First-principles data

Calculations on TiAlSe3 [No. 36] with r²SCAN+rVV10 yield a volume of 22 Å³ per atom.
Calculations on Be4SiC3 [No. 119] with DFT-r2SCAN yield a shear modulus of 224 GPa and a Young's modulus of 494 GPa.
With DFT-r2SCAN, we obtain for Ta2WMn5Al [Imma] a largest atomic moment of 2.63 μB, a magnetisation of 0.00 T and a size of the spin polarisation at Fermi level of 0.00 %.
With DFT-r2SCAN, we obtain for orthorhombic praseodymium cobaltite a formation energy of -2.5 eV per atom.
Calculations on AlPO4 (aluminum phosphate) [No. 141] with DFT-r2SCAN yield a calculated least direct gap of 6.37 eV.
With r²SCAN+rVV10, we obtain for InMn2Cd2BiTe4 [No. 44] a calculated band gap of 0.9 eV.
With DFT-r2SCAN, we obtain for MnIr3 [I4/mmm] a formation energy of -0.2 eV per atom.
Calculations on Cu2AgPO4 [No. 129] with r²SCAN+rVV10 yield a volume of 11 Å³ per atom.
With DFT-HSE06, we obtain for Mg2Sc3TiS8 [R-3m] a calculated band gap of 1.7 eV.
With DFT-r2SCAN, we obtain for Ti3Na2N4 [No. 164] a bulk modulus of 103 GPa.
With DD-RSH-CAM with spin-orbit coupling, we obtain for LaF3 (lanthanum fluoride) [No. 223] a calculated band gap of 10.4 eV. As measured, LaF3 (P-3c1) has a band gap of 9.7 eV.
Calculations on Ga5Cu2O2N [No. 9] with DFT-r2SCAN yield a density of 6.26 g/cm³, an energy above competing phases of 100 meV/atom, a cohesive energy of 4.03 eV/atom and a states at Fermi level of 0.10 per eV per atom.